- In2Ga2P3Sb in Amm2, -1.6% uniaxial strain along [100]: DFT-LDA calculated band gap 0.0 eV
- Cd3PbS4 in Pm-3m, #221: r2SCAN meta-GGA volume 22 Å³ per atom
- A15 V3Ga in Pm-3n, #223, 16 GPa: MACE-MPA-0 (machine-learned potential) volume 12 Å³ per atom
- ScInN2 in R-3m, #166, 4 GPa: r2SCAN meta-GGA static dielectric constant 36